Calculated properties

CHf2N2V (space group P3m1, No. 156), Zr dopant on a Hf site (Zr_Hf) (next to 6 N), 1/8 substitution
functional: r²SCAN
remark: doubtful: the cells may differ in a second way, such as a distortion that only some of them made, so their differences needn't come from the stated change
density of states within about 0.4 eV of the Fermi level: 0.359 states/eV per atom